DFT results

[PBEsol] ordered In0.5Al0.5N [P3m1]: elastic Debye temperature = 527.9 K
[PBEsol] GaAl2PN2 [Cm]: elastic Debye temperature = 639.9 K
[r2SCAN] RuIrAgCu intermetallic [P3m1]: elastic Debye temperature = 338.9 K
[PBEsol] TaN [I41md]: elastic Debye temperature = 629.8 K